First-principles data

formula & symmetry & theory & DOS at EF [per eV per atom] \\
\hline
Mg2Ag8Al & Immm, orthorhombic & r²SCAN & 0.28 \\
Y2RuAlC & P4/mmm, tetragonal & r²SCAN & 0.45 \\
SrTiNbIr2 & I-4m2, tetragonal & r²SCAN & 0.63 \\
Sc4Ru2ZnGa & R-3m & r²SCAN & 0.55 \\
Y4ZrRh5 & P4/mmm & r²SCAN & 0.51 \\
RuCuSb6 & C2/m, monoclinic & r2SCAN+rVV10 & 0.37 \\
La5Ir2Ag2 & Cmce, orthorhombic & r²SCAN & 1.05 \\
Ca4IrGa12 & Im-3m, cubic & r²SCAN & 0.50 \\
Mg2FeIrO6 & R3, rhombohedral & r2SCAN+U & 0.081 \\
Hf3Zn5 & Cmcm & r²SCAN & 0.51 \\
L12 TaIr3 & Pm-3m & r²SCAN & 0.28 \\
Ba5Si & C2/m, monoclinic & r²SCAN & 0.59 \\
Pt3Sb2S2 & I213 & r²SCAN & 0.20 \\
Sc6NiRh & I4/mmm, tetragonal & r²SCAN & 0.75 \\
V2Rh3Pd3 & Pmmm, orthorhombic & r²SCAN & 0.93 \\
Zr2MoAl3 & R-3m, rhombohedral & r²SCAN & 0.69 \\